Calculated properties

Calculations on the reaction Ru(CH3)Cp(CO)2* → Ru(CH3)Cp(CO)* + CO* on Ru(0001) precovered with 10.1 O per nm² (supercell area of 1.59 nm²) with r2SCAN+rVV10//rev-vdW-DF2 (remark: the same calculation in rev-vdW-DF2 missed its lab check on clean surfaces' barriers) yield an activation energy from the adsorbed reactant of 0.16 eV, a TS energy vs. gas-phase reactant of -1.67 eV and a ΔE$_a$,app (covered − clean), with gas-phase reference states of 1.46 eV.
With binary-encounter-Bethe (BEB) theory on G0W0 levels//ωB97X-D3(BJ), we obtain for gaseous SiMeCl (name: chloro(methyl)silicon) (remark: this method missed its lab check) a σ$_{max}$ (total electron-impact ionization) of 10.4 Å².
Calculations on the reaction La-O + H2 → La-H + H-O of one molecule with one La-O bond in amorphous La2Si2O7 (at one 2.64 Å bond picked as typical, with the attacked La bonded to 8 O, and the leaving O to 1 Si and 3 La at angles of 94°, 98° and 113° to the bond) with rev-vdW-DF2 on r2SCAN+rVV10 geometries (remark: not checked against measurements; a learned potential made the glass; the search is unsure in glasses with a metal) yield a pre-reactive complex energy relative to the separated reactants (free molecule and empty glass) of 0.10 eV.
With r2SCAN ΔSCF on r2SCAN+rVV10 geometries, we obtain for a C atom (bonded to H and 2 C; one of 5 alike) of intact adsorbed aniline on hydroxylated hexagonal La2O3(0001), with 10.0 OH per nm² (coverage 0.83 per nm²) (remark: not checked against measurements; one of several forms of this termination; the surface is metastable, as it has a lower form; a bond of the surface opens; a little less sure, as it converged slowly) a carbon 1s core-level binding-energy shift relative to C bonded to H and 2 C in gaseous aniline, a mean over 5 such atoms of -0.98 eV and a final-state (screening) part of the C 1s shift (relative to C bonded to H and 2 C in gaseous aniline, a mean over 5 such atoms) of -1.14 eV.
Calculations on an O atom (bonded to 4 Zn; 3.70 Å from the defect) at interstitial H (charge -1; as a hydroxyl; nearest metals Zn at 2.5 Å, Zn at 2.6 Å, Zn at 2.6 Å, Zn at 2.7 Å and In at 2.7 Å) in amorphous In-Zn oxide (In:Zn = 1:5) with LAK on r2SCAN geometries (remark: such values missed their lab check; a learned potential made the glass; it may ionize in a larger cell; metals trap two of the electrons, and in HSE06 such forms are almost never as stable as charge +1; includes a lasting rearrangement of the glass) yield a ¹⁷O quadrupolar coupling constant C_Q of -1.81 MHz.
With LAK on r2SCAN geometries, we obtain for an O atom (bonded to 3 In and 1 Zn; 2.67 Å from the defect) at an O vacancy (charge 0; the missing O was bonded to 2 In, 1 Ga and 1 Zn; nearest metals In at 1.4 Å, Ga at 1.7 Å, In at 2.5 Å, Zn at 2.6 Å and In at 3.5 Å) in amorphous In-Ga-Zn oxide (In:Ga:Zn = 10:1:1) (remark: such values missed their lab check; a learned potential made the glass) a ¹⁷O quadrupolar coupling constant C_Q of -2.13 MHz.
With ωB97M-V without VV10//ωB97X-D3(BJ), we obtain for gaseous ScCp2Br (name: bromobis(cyclopentadienyl)scandium) an electric dipole moment of 3.92 D.
With r2SCAN+rVV10, we obtain for the reaction O-H* + AlMe2(OiPr) → O-AlMe(OiPr)* + CH4 (first ligand exchange) on chlorinated α-Al$_2$O$_3$(0001), with 5.1 terminal Cl and 5.1 bridging OH per nm² (1.37 nm² supercell) a product-state bond length of the newly formed Al–O bond of 1.94 angstrom.